When trigonal Be2MgAs2 [P-3m1] is calculated with HSEsol, of the electrons alone, at long wavelengths, the optical birefringence is 0.040 and the refractive index (RI) is 3.074.
When NiBe5 [F-43m] is calculated with r²SCAN, the shear modulus is 164 GPa and the Young's modulus is 361 GPa.
We ran r²SCAN on Rh4Zn3Al [Im-3m] (spin-orbit: if heavy) and found that its lowest principal value of ρe-ph at 300 K from r2SCAN with any correction for spin-orbit interaction is 4.66 μΩ cm, its maximum-to-minimum directional resistivity ratio from r2SCAN with any spin-orbit coupling correction is 1.00, its phonon-limited resistivity at 77 K from the Ziman formula (r2SCAN, including any spin-orbit correction) is 0.73 μΩ cm, its relative increase in electron-phonon resistivity with temperature at 300 K in r²SCAN (spin-orbit correction included, if any) is 0.362 % per K, its Drude relaxation time at 300 K (r2SCAN, with any spin-orbit correction) is 26.6 fs and its ħω_p (r2SCAN, incl. any SOC correction) is 6.28 eV.
When monoclinic VLi2O3 [C2/c] is calculated with r2SCAN+U (remark: the magnetic order is undecided), the largest local moment is 0.73 Bohr magnetons, the Js is 0.19 T and the energy by which FM order is favored over the best competing order is 0.0 meV per magnetic atom.
We ran r²SCAN on cubic ZnBe4Pt [F-43m] and found that its calculated band gap Eg is 0.00 eV.
When monoclinic MgCu7Ge8O24 [P2/m] (temperature: 300) is calculated with r²SCAN, the four-phonon scattering fraction for heat-carrying modes at 300 K from the Boltzmann transport equation with r2SCAN is 17.0 % and the phonon mean free path at which the normalized cumulative κL reaches 0.5 (BTE with r2SCAN, T = 300 K) is 14.0 nm.
We ran HSE06+D3 on rhombohedral NbYOTe2 [R-3m] and found that its net magnetization is 0.00 μB/atom.
When monoclinic ReBa2LiN4 [P2_1/m] is calculated with Meep, on r2SCAN with the gap of HSE06, the extinction ratio of the wire grid at 193 nm is 37.7 dB and the wire-grid polarizer transmittance at 193 nm is 28 %.
Experiment gives InCl (Cmcm) a density of 4.18 g/cm³ (red, 298 K). Experiment gives InCl (P213) a cohesive energy of 2.95 eV per atom. When InCl [Cmcm] is calculated with r²SCAN, the crystallographic density Dx is 4.23 g/cm³, the formation energy with respect to competing phases is 0 meV per atom and the atomisation energy per atom is 2.82 eV/atom.
We ran r²SCAN on trigonal CrNa2O2 [P-3m1] and found that its heat of formation is -1.75 eV/atom.
When tetragonal AlZn2CuSe4 [I-42m] is calculated with r²SCAN, the pressure derivative of the average refractive index (dn/dP) is -3.46 10⁻³ per GPa, the maximum stress-optic coefficient is 25.54 per TPa, the maximum acousto-optical figure of merit n⁶p²/(ρv³) for longitudinal sound waves is 9.44 10⁻¹⁵ s³/kg and the Brillouin figure (n⁷p²/ρv)_max is 41.2 10⁻⁹ m² s/kg.
When monoclinic Ga3PTe3 [Cc] (temperature: 900, bands: hse06, carriers: holes, doping: 19) is calculated with perturbation theory (r2SCAN), the electronic contribution to the dielectric constant as entered in AMSET is 10.5.
When LiCu2InS4 [I-4] is calculated with r2SCAN+rVV10, for the best-conducting or the mean polarisation, the energy of the lowest-lying plasmon mode for the most conducting or the mean polarization is 1.89 eV.
When tetragonal Al7Ga2Ir3Os2 [P-4n2] is calculated with r²SCAN, the heat of formation is -0.66 eV/atom.
When monoclinic SrTeO3 [P2_1/c] is calculated with HSE06, the heat of formation is -1.92 eV/atom.
When trigonal Cu2Te [P-3m1] is calculated with r2SCAN+D4, the mean atomic volume is 17.5 Å3/atom.